Within SevenNet-l3i5 (machine-learned potential), HfNbNi2 (space group P4/mmm, tetragonal) is found to have an energy of formation of -0.3 eV per atom.

Within r²SCAN, Co2ZrSi2 (space group I4/mmm, tetragonal) (remark: doubtful: it includes the strain energy of another functional's geometry) is found to have an energy of formation of -0.8 eV per atom.

Within revTPSS, CoCu (space group P-6m2) (remark: doubtful: it includes the strain energy of another functional's geometry) is found to have an energy of formation of 0.1 eV per atom.

Within MACE-MPA-0 (machine-learned potential), SnWTe4 (space group P3m1, trigonal) (remark: doubtful: it includes the strain energy of another functional's geometry) is found to have an energy of formation of 0.1 eV per atom.

Within PET-OMat-S (machine-learned potential), GaAlN2 (space group P3m1, trigonal) (P3m1 order with 33% unlike pairs) is found to have an energy of formation of -1.0 eV per atom.

ZrTiSi2 (space group Cmmm, orthorhombic) was studied in DFT-LDA, where its energy of formation equals -0.6 eV per atom.

Within GGA-PBEsol, SnMoS5 (space group Pmn2_1, orthorhombic) is found to have an energy of formation of -0.2 eV per atom.

Ge2SbGaTe5 (space group P3m1, trigonal) was studied in AM05 (remark: doubtful: it includes the strain energy of another functional's geometry), where its energy of formation equals -0.1 eV per atom.